Simulation summary

GGA-PBEsol gives Sc2Cu4AlGa5 in Cmmm, no. 65 a transverse speed of sound in a polycrystal of 3.137 km/s and an elastic Debye temperature of 419.2 K.

PET-OMat-S (machine-learned potential) gives Sr5Ca3Ni4 in P1, no. 1 a transverse speed of sound in a polycrystal of 1.788 km/s and an elastic Debye temperature of 184.3 K.